Simulation summary

| crystal | space group | case | theory | result |
|---|---|---|---|---|
| Mg2PbSeTe2 | Cm | in the PbCd2SeTe2 lattice | WC | hole mass (harmonic mean over directions) 0.728 m_e |
| C10H4N2S2 | P21/c | +3% biaxial strain in the (010) plane | DFT-LDA | theoretical smallest direct gap 1.925 eV |